DFT results

a free-standing (112) film of 6 cation layers cut from anatase (I41/amd) TiO2, at +2% biaxial strain, bare / LDA on r2SCAN+rVV10 geometries (remark: not checked against measurements; these methods wrongly put other TiO2 phases below rutile) / energy relative to the bulk rutile (P42/mnm) phase without strain: 322.6 meV per cation / energy of the equally strained crystal that it was cut from relative to the bulk rutile (P42/mnm) phase without strain: -0.3 meV per cation